Compound & Symmetry & Case & Functional & Remark & Result \\
\hline
reaction Si3H8* → SiH3SiH2* + SiH3* on Si-terminated PtSi(011) (axes b < a < c) precovered with 5.1 F per nm² & - & 1.58 nm² cell & rev-vdW-DF2 & this method missed its lab check on clean surfaces' barriers; the barrier may be too high, as the path starts above the reactants' lowest state; the surface itself rearranges; the layer rearranges into a higher form than its reference, and a lower one may exist; the clean surface was searched harder than the layer & coverage-induced shift of the transition-state energy from its clean-surface value, both relative to the gas phase 2.82 eV \\
(101) face of α-cristobalite (SiO2) bearing 4.9 single silanols (≡Si–OH) per square nanometre & - & reaction O-H* + Ta(NtBu)(NEtMe)3 → O-Ta(NtBu)(NEtMe)2* + HNEtMe (first ligand exchange), 1.63 nm² cell & rev-vdW-DF2//r2SCAN+rVV10 & r2SCAN+rVV10 missed its lab check on barriers; no saddle was found; the barrier from the intact adsorbed state is unknown & overall barrier for reaction and desorption, taken as the largest uphill energy difference from any earlier to any later state 0.38 eV \\
germanium vacancy (V_Ge) near the interface of SiO2 with (110)-oriented Si0.75Ge0.25 biaxially strained to match silicon & - & 2.8 Å into the Si0.75Ge0.25 from interface 1, at a site bonded to 4 Si, Fermi level at the VBM of Si0.75Ge0.25, against Ge & r²SCAN & one site in one model; not checked against measurements & defect formation energy in charge state -1 4.08 eV \\
transition state in the aqueous cleavage of the W-N bond of WO2(OH)-NHWO2OH (a cluster model of the oxidised surface of a nitride of W) by acid hydrolysis with H3O⁺ & - & 3 further explicit waters, etchant at 1 mol/L, hydrolysis; at this point: W-N breaks & B3LYP-D4/C-PCM & - & internuclear distance of the scissile W–N bond to the leaving group 2.974 Å; imaginary-mode frequency νi (magnitude) 52 cm⁻¹ \\
S vacancy with 2 F atoms added near the interface between amorphous HfO2 and monolayer MoS2 & - & 1.5 Å into the monolayer MoS2 from interface 1 & HSE06+D3(BJ) & one site in one model; shallow levels aren't counted; the defect moves or rebonds away from this site; includes a wider rearrangement of the stack & stable charge q (EF at the ML MoS2 VBM) 2 e; charge state with the lowest formation energy for EF at the CBM of ML MoS2 -1 e \\
hexagonal lanthanum oxide & P-3m1, No. 164 & pair made of a missing oxygen atom and a fluorine substitutional on oxygen, charge -3, spin 1, on the O site with 6 La at a mean 2.73 Å and the O site with 4 La at a mean 2.39 Å, about C1 symmetry, nucleus: La with 6 O at 2.41 to 2.94 Å, 3.71 Å from the atom with the most spin & HSE & hardly checked against measurements for such a metal; the ground state is unsure; the orbital term is left out, and may be large; the isotropic part lacks core polarization & ¹³⁹La isotropic hyperfine coupling constant -12.7 MHz; ¹³⁹La dipolar hyperfine term A_dip (A∥ = A_iso + 2A_dip) -3.30 MHz \\
alpha-alumina & - & molybdenum substitutional on aluminum, net spin 1 μB at charge -2 and 0 μB at charge -3 & HSE & such values missed their lab check & emission FWHM at 0 K for hole capture in charge state -3 0.71 eV \\
hydroxyl-terminated monoclinic HfO2(-111) with 2.3 terminal and 2.3 bridged OH per nm² & - & band of the antisymmetric stretch of H bonded to Hf and Si (mixed with the symmetric stretch of H bonded to Hf and Si; the higher in wavenumber of 2 such; one mode per cell) at the reacting site after the step O-H* + SiH3(NSi2H6) → O-SiH3* + disilazane, 1.3 nm² cell & r2SCAN+rVV10 & the product may have lower forms & participation of the named motion in the band 63 % \\